{"compound": "TiW₂Al₅", "space_group": "P4/mmm", "system": "neutral antisite Al on the Ti sublattice (Al_{Ti}), 32-atom cell, μi = μi(pure element)", "method": "N12", "remark": "doubtful: it includes the strain energy of another functional's geometry", "formation energy E_f [eV]": 0.27}
{"compound": "ordered Mg₀.₅Hg₀.₅S", "system": "(010)-oriented film, roughly 9 angstroms thick, using the ordered phase's crystallographic axes, outermost mercury atoms replaced by cadmium", "method": "DFT (r2SCAN)", "computed minimum vertical band gap [eV]": 1.957}
{"compound": "Hf₃Ta₂NbC₆", "space_group": "P-1", "system": "neutral vacancy on the C sublattice (V_{C}) (next to 3 Hf, 2 Nb and 1 Ta), 24-atom cell, μi = μi(pure element)", "method": "PET-OMAD-S (machine-learned potential)", "formation energy E_f [eV]": 1.25}
{"compound": "NaTl2CrCl6", "space_group": "P-3m1", "method": "MACE-MPA-0 (machine-learned potential)", "lowest optical phonon frequency at Γ (imaginary shown as negative) [cm^-1]": -35.29}
{"compound": "ZrSn3Se8", "space_group": "P2/m", "method": "rVV10", "remark": "doubtful: it relaxed to a cell whose proportions differ from the given one's by over 8%", "formation energy [eV per atom]": -0.51}
{"compound": "Pt₂Au(110) slab", "space_group": "I4/mmm", "system": "7.9 Å slab", "method": "DFT-PBEsol", "work function [eV]": 5.65}
{"compound": "NiAu₄(101) slab", "space_group": "I4/m", "system": "10.0 Å slab", "method": "MACE-MPA-0 (machine-learned potential)", "surface energy σ [J m-2]": 1.09}
{"compound": "Mg₃Pd₄In₂", "space_group": "P-3m1", "method": "HSE12s", "density of states N(E) averaged over approximately EF ± 0.4 eV [states/eV per atom]": 0.309}
{"compound": "Nb₂WSi₂(100) slab", "space_group": "P4/mbm", "system": "13.1 Å slab", "method": "MS-PBEl", "density of states N(E) averaged over approximately EF ± 0.2 eV [states/eV per atom]": 0.462}
{"compound": "Rb₂PdF₃Br", "space_group": "Amm2", "method": "hybrid DFT (HSE06)", "computed energy gap between occupied and unoccupied states [eV]": 3.159}
{"compound": "Tl₂Pb₂Se₃", "space_group": "C2/m", "method": "GAM", "directional harmonic mean hole mass ⟨1/mh*⟩⁻¹ [mₑ]": 0.210}
{"compound": "Ga₂AlSb₃", "space_group": "P31m", "system": "Bi at the Sb position (Bi_{Sb}) (next to 4 Ga), 1 out of 18", "method": "SevenNet-0 (machine-learned potential)", "ΔE_sub [eV]": 0.31}
{"compound": "Hf2TiInC", "space_group": "P2/m", "system": "Sc substituting for Hf, 1 in 12", "method": "DFT (r2SCAN)", "cell parameter a [Å]": 4.252, "b-axis length [Å]": 4.502, "c-axis lattice parameter [Å]": 4.500, "mean dopant–neighbour distance over the 2 closest atoms [Å]": 2.236, "volume change per atom [%]": 0.050}
{"compound": "AuAs₂OF₁₁", "space_group": "P1", "system": "small pair separation", "method": "HSE06+D3(BJ)", "remark": "doubtful: it includes the strain energy of another functional's geometry", "pairwise interaction energy ΔE_int (positive = repulsive) [eV]": 0.589}
{"compound": "CsRb₂LaF₆", "space_group": "C2/m", "method": "DFT-PBEsol", "remark": "doubtful", "directional harmonic mean hole mass ⟨1/mh*⟩⁻¹ [mₑ]": 2.792}
{"compound": "YIrZn", "space_group": "Cmcm", "system": "(100) surface, 8.3 Å film", "method": "DFT-PBEsol", "surface energy σ [J m-2]": 1.56}
{"compound": "GaBr2", "system": "(001) film, about 10 Å thick", "method": "TASK", "computed minimum vertical band gap [eV]": 4.213}
{"compound": "Ti₂InN", "space_group": "R-3m", "method": "hybrid DFT (HSE06)", "density of states N(E) averaged over approximately EF ± 0.4 eV [states/eV per atom]": 0.371}
{"compound": "Pd₂AgZn₆(10-10) slab", "space_group": "P-62m", "system": "6.4 Å slab", "method": "r2SCAN+SOC", "work function [eV]": 4.58}
{"compound": "In4Al2P3As3", "space_group": "P3m1", "system": "neutral P-on-Al antisite (site 1 of 2), 48-atom cell", "method": "DFT (r2SCAN)", "remark": "doubtful", "net spin magnetisation per cell [μB]": 0.222, "maximum local spin moment [μB]": 0.035}
{"compound": "HfRhSi(100) slab", "space_group": "Pnma", "system": "12.9 Å slab", "method": "DFT (r2SCAN)", "computed E_gap [eV]": 0.00}
{"compound": "Sc₂Pd₂Sn", "space_group": "R-3m", "method": "MACE-MPA-0 (machine-learned potential)", "K0 [GPa]": 90}
{"compound": "Zr₃GaC", "space_group": "Cmcm", "method": "HISS", "computed E_gap [eV]": 0.00}
{"compound": "TaMo₂S₃Se₃", "space_group": "Cm", "system": "neutral Se self-interstitial (Seᵢ), supercell size: 27 atoms", "method": "r2SCAN+D3(BJ)", "largest host-atom relaxation distance [Å]": 1.097}